crystal	space group	functional	magnetic moment [μB/atom]
EuSrGeSe₄	Ama2	r2SCAN+rVV10	0.0
KPb2CeBr8	P2/m	r2SCAN+U	0.1